{"compound": "α-krypton difluoride", "method": "TM", "theoretical bandgap [eV]": 3.61}